formula  case  method  remark  relaxed Si-H bond length, charge 0 [Å]  harmonic ν(Si-H) at charge state 0 [cm⁻¹]  anharmonic Si–H stretch-mode frequency at charge state 0 [cm⁻¹]  harmonic Si-D stretch wavenumber at charge state 0 [cm⁻¹]  Si-D local vibrational mode (LVM) frequency with anharmonic correction, charge state 0 [cm⁻¹]
an O vacancy with added 2 H near the interface of SiO2 on relaxed Si0.5Ge0.5(001)  0.0 Å into the amorphous SiO2 from interface 1  r²SCAN  one site in one model; this method missed its lab check  1.479  2223  2152  1599  1563